| compound | symmetry | theory | result | experiment |
|---|---|---|---|---|
| Ga₂S₃ (digallium trisulfide) | P3̄c1, #165 | r2SCAN+rVV10, without spin-orbit coupling, averaged at 300 K, over all directions | mean hole mass 2.73 mₑ | - |
| rutile-type zirconium(IV) oxide | - | r2SCAN+rVV10 | bulk modulus 217 GPa | ZrO2 (ZrO2 type, 7-coordinated, P21/c): bulk modulus = 210 GPa |
| ZnBa₂S₃ | Pnma, #62 | the study of doping limits (r2SCAN, against HSE06's band edges) | p-type doping limit above the valence-band top 0.19 eV; n-type doping limit below the conduction-band bottom 0.16 eV | - |
| (112̄1)-oriented CuSb surface | P6₃/mmc, #194 | r2SCAN meta-GGA | work function 4.53 eV | - |
| InCdAu₅PdNi | P1, #1 | r2SCAN meta-GGA | volume 17.0 Å³ per atom | - |
| Pt₄Ir₂OsNi₂Co | P4/mmm, #123 | r2SCAN meta-GGA | energy above competing phases 29 meV/atom | - |
| Na2Sr2Th3N6 | R-3m | r2SCAN+rVV10 | density 7.44 g/cm³; energy above competing phases 22 meV/atom; cohesive energy 5.46 eV/atom | - |
| Cs2AgNbS4 | Fddd | r2SCAN+rVV10, without spin-orbit coupling, averaged at 300 K, over all directions | mean hole mass 2.14 mₑ | - |
| Pb₃Sc₄ | I4̄3d, #220 | r2SCAN meta-GGA | energy of formation -0.58 eV per atom | - |
| Au₃Ir₁₀Ni₅ | P3̄m1, #164 | r2SCAN meta-GGA | volume 13.9 Å³ per atom | - |
| Co₄Th₇Ge₃Si₆ | P6̄, #174 | r2SCAN meta-GGA | volume 20.6 Å³ per atom | - |
| Ti₇HfBaO₃N₇ | I4/mmm, #139 | r2SCAN meta-GGA | energy of formation -2.34 eV per atom | - |